Formula; Symmetry; Case; Theory; Cell volume per atom [A^3/atom]
C3H6CrN2O6; P21/m; -1.5% biaxial strain in the (001) plane; r2SCAN+rVV10; 10